r2SCAN+rVV10//rev-vdW-DF2 run on reaction Al(C2H5)3* → Al(C2H5)2* + C2H5* on Al-terminated θ-CuAl2(001) precovered with 1.1 dmap per nm², 1.83 nm² cell, dmap: 1-dimethylamino-2-propoxide (remark: the same calculation in rev-vdW-DF2 missed its lab check on clean surfaces' barriers; the saddle has no imaginary mode on a rigid slab; the saddle is mainly another motion than the bond's breaking; the clean surface's cell may differ in width) finished: ΔΔE_TS (covered − clean, each vs. gas phase) = 0.15 eV
ωB97X-D3(BJ) run on vapor-phase conversion of MoO2Cl2 and Al(C2H5)3 into MoO2(C2H5)Cl and Al(C2H5)2Cl by exchange of ligands finished: Mo-C distance (new bond, first product) = 2.09 Å, Mo–C Mayer bond order in the first product (new bond) = 1.02, q_Hirshfeld(Mo) in product 1 = 0.88 e, length of the new aluminum–chlorine bond in the second reaction product = 2.11 Å, Al–Cl Mayer bond order in the second product (new bond) = 1.14, Hirshfeld charge on Al in the second product = 0.56 e
r2SCAN-D4//ωB97X-D3(BJ) run on gaseous AuMe3, name: trimethylgold (remark: not checked against measurements) finished: first vertical ionization energy = 8.35 eV, IE_ad = 7.88 eV, vertical first electron affinity = 0.91 eV, adiabatic electron affinity (AEA) = 1.23 eV, vertical detachment energy of the anion = 1.54 eV
B3LYP-D4/C-PCM run on attack of H2SO4(aq) that breaks the Si–N bond of Si(NH2)2F-NHSiH3 (a cluster representing silicon nitride), 3 additional explicit water molecules, 1 M preassociated etchant, associative pathway (remark: this method missed its lab check; probably overstates the barrier, as another protonated group would leave first; ωB97M-V's Si-N barriers are far below those from measured etch rates) finished: G(top) − G(bottom) at 25 °C for the two points that set the ωB97M-V barrier = 32.0 kJ/mol
hybrid DFT (HSE06) run on N-doped amorphous In-Ga-O (one N_O, In:Ga = 2:1), O site, originally CN = 3 with r(O–Ga) = 1.85, 1.87 Å and r(O–In) = 2.30 Å, E_C − E_F = 0, w.r.t. ½N2 and ½O2 (remark: a learned potential made the glass; not checked against measurements, and a related check on crystals missed; one site in one model; may include the glass's own relaxation) finished: ΔE_f (charge +1) = 5.14 eV, ΔE_f (charge -1) = 4.19 eV
transition-state theory on rev-vdW-DF2//r2SCAN+rVV10 run on bare Ru(0001) surface, (1-ethyl-1,4-cyclohexadiene)(ethylbenzene)ruthenium adsorbed on a full inhibitor layer of 3-hexyne (bound by hexyne → C6H9* + ½ H2; 3.2 per nm²), 1.57 nm² supercell, gas pressure 10 Pa (remark: not checked against measurements; with estimated vibrations) finished: log10 of the equilibrium fractional coverage of the molecular (non-dissociated) precursor state at 250 °C, ignoring its reactions = -9.6
r2SCAN+rVV10 run on single Li atom on freestanding monolayer 1H-MoSe2 with one Mo and its six coordinating Se atoms removed (remark: this method missed its lab check; the empty opening is metastable) finished: adsorption energy at the most stable site, relative to the isolated atom (positive = bound) = 3.27 eV, lowest-energy-site energy with respect to bulk lithium = -1.65 eV, ΔE at the most stable site, relative to an adatom on the defect-free sheet = -1.67 eV
HSE06-D3(BJ)//r2SCAN+rVV10 run on CuCl2(001) slab, reaction Cu(HCOO)* + Cl* + HCOOH(g) → Cu(HCOO)2* + HCl(g) at a top Cu atom (originally bonded to 4 Cl), surface unit cell of 1.67 nm² (remark: not checked against measurements; a lower magnetic state may exist; a state may be metastable) finished: energy change on ligand uptake = 0.61 eV
one-shot HSE06 on r2SCAN+rVV10 orbitals and geometries run on a free-standing (111) film of 5 cation layers cut from polar orthorhombic (Pca21) Hf0.5Zr0.5O2, polar axis c, Hf and Zr in alternate planes, with 1 H2O taken up on each face and 1 × (H⁺ taken off on the positive face and H⁺ added on the negative face) per 45 Å² cell (remark: not checked against measurements; sensitive to the arrangement of H) finished: ionisation energy change ΔIE from the bare film (bulk band-edge reference, two-face average) = -0.68 eV
r2SCAN+rVV10 run on polar orthorhombic (Pca21) ZrO2 with Sn on 3.12% of the cation sites, stress-free, one quasi-random Zr31SnO64 cell (remark: not checked against measurements) finished: Hill bulk modulus, B_H = 204 GPa, G_H = 108 GPa
B2GP-PLYP-D3(BJ)//ωB97X-D3(BJ) run on gaseous HfEt, name: ethylhafnium (remark: not checked against measurements; more diffuse functions might bind the anion more; the ion is at best metastable) finished: adiabatic electron affinity (AEA) = 0.00 eV, vertical detachment energy of the anion = 0.04 eV
PBEsol ΔSCF on r2SCAN+rVV10 geometries run on amorphous Si3N4 with 4.3 NH2 and 4.3 NH per nm², surface N atom (bonded to H and 2 Si, and to Al of the adsorbate; donating an H bond to N; 1.0 Å below the adsorbate-free surface's top heavy atom) beside intact adsorbed AlCl3, coverage 0.86 per nm² (remark: its lab check passed, but had no case like this; one small patch, and a learned potential made the glass; the surface is metastable, as it has a lower form) finished: binding energy E_b of the nitrogen 1s level with respect to the vacuum level of the surface without adsorbates (calibrated to one measured line) = 402.48 eV, N 1s binding energy shift relative to the substrate peak = 1.32 eV
DFT-PBEsol run on hexagonal vanadium diboride finished: a = 2.981 Å, lattice parameter c = 2.986 Å [measured: a = 3.006, c = 3.056 Å]
r2SCAN+rVV10//rev-vdW-DF2 run on the reaction SiCl2CH3* → CH3* + SiCl2* on Si-terminated Mo3Si(110) (remark: the same calculation in rev-vdW-DF2 missed its lab check) finished: activation energy (E_a) relative to the adsorbed reactant state = 1.11 eV
ωB97M-V/SMD//B3LYP-D4 run on W–O bond cleavage in WO2(OH)-OWO2OH (a cluster model of WO3) by OH⁻ in aqueous solution, 1 further explicit water, etchant at 1 mol/L, hydrolysis (remark: this method missed its lab check; the metal has fewer neighbors than in many solids, so may react far more easily than its film; the metal may hold too few waters; with so few waters the separated reactants lie too high, so the etchant seems too reactive; ωB97M-V's barriers on metals are below measured ones; forms with a further bridge, which can be much lower, were left out) finished: gas-phase electronic energy term in the Gibbs free energy barrier ΔG‡ at 25 °C = -27.8 kJ/mol, ΔΔG‡_solv (continuum model, 25 °C) = 40.0 kJ/mol, zero-point energy contribution to the Gibbs free energy of activation at 25 °C = -7.5 kJ/mol, thermal enthalpy term in the activation free energy at 25 °C = -0.5 kJ/mol, entropic contribution (−TΔS‡) to the Gibbs free energy of activation at 25 °C = 1.6 kJ/mol
rev-vdW-DF2//r2SCAN+rVV10 run on bare W(110), reaction [C4H3N]H* + Hf(NMe2)4 → [C4H3N]Hf(NMe2)3* + HNMe2 (Hf(NMe2)4 = tetrakis(dimethylamido)hafnium) at a full inhibitor layer of pyrrole (bound by pyrrole → C4H4N* + ½ H2; 4.7 per nm²), 1.48 nm² cell (remark: not checked against measurements) finished: reaction energy to the adsorbed products, relative to the separated reactants = -0.21 eV, ΔE_r for non-interacting reactants going to non-interacting products = 0.31 eV
DFT (r2SCAN) run on a-In–Ga–Zn–O with cation ratio In:Ga:Zn = 2:1:2, In atom (bonded to 6 O; 2.76 Å from the defect) at an O vacancy holding two H (charge +2; as one H on metal and a hydroxyl; the missing O was bonded to 2 In and 2 Zn; nearest metals In at 2.2 Å, In at 2.6 Å, Zn at 2.7 Å, Zn at 3.0 Å and In at 3.8 Å) (remark: not checked against measurements; a learned potential made the glass; the structure isn't a minimum in HSE06; without the cell's charged background, about 0.2 eV higher per unit of positive charge; with the core hole its sign may differ) finished: In 1s binding energy shift in the initial-state approximation, relative to the In mean in the pristine film = 0.23 eV, In 1s BE shift (initial state only, same atom, defective minus pristine) = 0.23 eV
HSE06 on r2SCAN+rVV10 geometries run on (La, Sc) co-doped Ruddlesden-Popper Sr2TiO4 (1 La on Sr sites and 1 Sc on Ti sites per 4 formula units), lowest-energy config. found, stress σ = 0, s.g. P1 (remark: not checked against measurements) finished: calculated band-gap energy = 3.4 eV
r2SCAN+rVV10 run on CF3COOH adsorbed on Mo(110)-(2×1)-O with 0.5 ML O in threefold hollows, coverage 0.89 × 10¹⁴ cm⁻², molecular state (remark: at best metastable, as a reacted form is lower in r2SCAN+rVV10) finished: net QTAIM charge of the adsorbate = -0.05 e, adsorption-induced work function change = -0.24 eV
hybrid DFT (HSE06) run on Ti adsorbed on free-standing single-layer h-BN (remark: the electrons may not be bound; the conduction band edge is a weakly bound state; such values missed their lab check) finished: (0/-1) acceptor level below the conduction band = -0.23 eV
r2SCAN ΔSCF on r2SCAN+rVV10 geometries run on pristine α-Al2O3(0001), surface Al atom (bonded to 3 O, and to C of the adsorbate; 0.4 Å above the adsorbate-free surface's top heavy atom; one of 3 alike) beside intact adsorbed AlMe3, areal coverage of 0.73 per square nanometer (remark: its lab check passed, but had no case like this; its calibration, in a metal, may not carry over; at best metastable, as a reacted form is lower) finished: binding energy E_b of the aluminum 2p3/2 level with respect to the vacuum level of the surface without adsorbates (calibrated to one measured line) = 78.91 eV
DFT (r2SCAN) run on cubic dysprosium(III) oxide, Zn interstitial finished: QTAIM charge of the Zn atom with the defect in the +2 charge state = 1.15 e, QTAIM charge of the Zn atom with the defect in the 0 charge state = 0.14 e, QTAIM charge of the Zn atom with the defect in the -1 charge state = -0.35 e, QTAIM charge of the Zn atom with the defect in the -2 charge state = -0.69 e
DFT (r2SCAN) run on H at an interstitial site in low-density amorphous InGaZnO4, ρ = 4.75 g cm⁻³, realization no. 6 of the 168-atom cell (remark: a learned potential made the glass; not checked against measurements; the RPA puts such levels lower in energy) finished: depth of the (+1/-1) level below the conduction band edge with each charge state at its most stable site and only the hydride counted at -1 = -0.67 eV, E_CBM − ε(+1/-1), each charge state in its own ground-state site = -0.36 eV
r2SCAN+rVV10//rev-vdW-DF2 run on gaseous Ta4Cl16F4 in the saturated vapor over solid Ta4Cl16F4, molecular crystal, space group I-4, 1 formula unit per primitive cell (remark: the same calculation in rev-vdW-DF2 missed its lab check on differences between like compounds; melting and decomposition are ignored) finished: vapour-phase mole fraction at the temperature where the vapour pressure reaches 1 Torr = 0.00086
PW6B95-D3(BJ)//ωB97X-D3(BJ) run on the gas-phase reaction Ru(C2H5)Cp(CO)2 + Si(O)(OSiH3)3 → Ru(C2H4)Cp(CO)2 + Si(OH)(OSiH3)3, second reactant: a molecular model of a non-bridging oxygen, which is an Si-O radical; surface modeled: silica (remark: not checked against measurements) finished: H(products) − H(reactants) at 298 K = -128.5 kJ/mol
RPBE run on Si dangling bond (backed by three N) near the interface of SiO2 on Si3N4, 2.0 Å into the amorphous Si3N4 from interface 1, total charge 0, reaction: Si-H → bare Si + H on a nearby anion (remark: one path at one site in one model; not checked against measurements) finished: activation energy of the forward reaction = 3.10 eV
PBE0-D3(BJ)//ωB97X-D3(BJ) run on gas-phase dissociative ionization e⁻ + Ru(allyl)2(cod) → Ru(allyl)(cod)⁺ + allyl + 2 e⁻, cod: 1,5-cyclooctadiene (remark: not checked against measurements) finished: 0 K thermochemical threshold energy = 8.47 eV
LAK run on La2Rh7 (R-3m), r2SCAN structure finished: Fermi velocity averaged over the Fermi surface = 3.46 ×10⁵ m/s
B2GP-PLYP-D3(BJ)//ωB97X-D3(BJ) run on MoF2Cl⁻ formation by electron attachment to gas-phase MoF3Cl with loss of a neutral fluorine atom (remark: not checked against measurements) finished: 0 K thermochemical threshold energy = 2.89 eV
harmonic transition-state theory on optB88-vdW//rev-vdW-DF2 run on the reaction cyclo[CCH(O)CH2CH2CCHCH2CH]* → CCHCH2CHCCH2CH2CHO* on Ir(111) (remark: the same calculation in rev-vdW-DF2 missed its lab check on barriers) finished: decadic logarithm of the forward rate coefficient in s⁻¹ at 200 °C = 4.6, decadic logarithm of the forward rate coefficient in s⁻¹ at 300 °C = 6.2, decadic logarithm of the forward rate coefficient in s⁻¹ at 400 °C = 7.4, log10 k_r (s⁻¹) for the reverse reaction at 300 °C = 5.3
r2SCAN-D4//ωB97X-D3(BJ) run on gas-phase DEA channel Al(OAc)3 + e⁻ → Al(OAc)2⁻ (rearranged) + OAc (remark: not checked against measurements) finished: 0 K thermochemical threshold energy = 4.68 eV
DFT-PBEsol run on wz-GaN with a cation-site Er concentration of 25%, σ = 0, Ga36Er12N48 SQS (one configuration), homogeneous P reversal, wurtzite → h-BN-like → inverted wurtzite (remark: not checked against measurements) finished: polarization reversal barrier = 284.2 meV per formula unit, energy of the switched state referenced to the as-built state, dopants staying on the same sites = 7.6 meV per formula unit, half the switched polarization along c = 114.9 μC/cm2